{"formula": "wurtzite zinc oxide", "case": "complex formed by a N-for-O substitution and a vacant Zn site, charge +1, spin 1, about C1 symmetry, nucleus: Zn with 3 O at 1.92 to 1.95 Å and 1 N at 2.14 Å, 2.14 Å from the atom with the most spin", "xc": "hybrid DFT (HSE06)", "quadrupole coupling eQVzz/h of ⁶⁷Zn [MHz]": 30.2, "field-gradient asymmetry η": 0.21, "net spin on the atom (in its Voronoi cell) [electrons]": 0.054, "net s spin on the atom (in its PAW sphere) [electrons]": 0.009, "net p spin on the atom (in its PAW sphere) [electrons]": 0.022, "net d spin on the atom (in its PAW sphere) [electrons]": 0.017}
{"formula": "monoclinic InGaZnO4 (IGZO)", "sg": "P2/m", "case": "complex formed by a Ga-on-Zn antisite defect and a native O interstitial, Ga and Zn ordered in rows, charge 0, spin 1/2, about C1 symmetry, nucleus: Zn with 6 O at 2.00 to 2.29 Å, 2.29 Å from the atom with the most spin", "xc": "hybrid DFT (HSE06)", "remark": "this charge is never the stable one", "quadrupole coupling eQVzz/h of ⁶⁷Zn [MHz]": -8.52, "field-gradient asymmetry η": 0.75, "net spin on the atom (in its Voronoi cell) [electrons]": 0.014, "net s spin on the atom (in its PAW sphere) [electrons]": -0.002, "net d spin on the atom (in its PAW sphere) [electrons]": 0.014}